First-principles data

| Crystal | Space group | Method | Formation energy [eV/atom] |
|---|---|---|---|
| Mg<sub>2</sub>Pt<sub>4</sub>Ge | #123 | DFT (r2SCAN) | -0.67 |
| LiCdInS<sub>3</sub> | #8 | HSE06+D3 | -0.86 |
| Y2Be2SiO7 | P21 | DFT (r2SCAN) | -3.42 |
| Nd<sub>2</sub>NiO<sub>4</sub> | #139 | r2SCAN+U | -2.95 |
| AcAsS | #11 | DFT (r2SCAN) | -1.90 |
| CaBeI<sub>4</sub> | #14 | r2SCAN+rVV10 | -1.22 |
| Cs8Mo3O12(AsO4) | P-1 | r2SCAN+U | -2.07 |
| KTi₉Nb₃Al₂Sn₂Bi₂ | C2/m | DFT (r2SCAN) | -0.32 |
| SrCa2O3 | Fddd | DFT (r2SCAN) | -3.11 |
| NaAl2SnP3 | R3m | r2SCAN+rVV10 | -0.57 |
| Chevrel-type CdMo<sub>6</sub>S<sub>8</sub> | - | DFT (r2SCAN) | -0.79 |
| CsCuS<sub>4</sub> | #19 | HSEsol | -0.54 |
| Cs<sub>3</sub>TlMo<sub>2</sub>(SO<sub>4</sub>)<sub>6</sub> | #147 | r2SCAN+U | -1.78 |
| Li<sub>3</sub>Cu(SO<sub>4</sub>)<sub>2</sub>·2H<sub>2</sub>O | #1 | DFT (r2SCAN) | -1.54 |
| BaTi6O12 | R-3 | DFT (r2SCAN) | -3.30 |
| tetragonal Ba<sub>2</sub>YCu<sub>3</sub>O<sub>6</sub> | #123 | r2SCAN+U | -2.19 |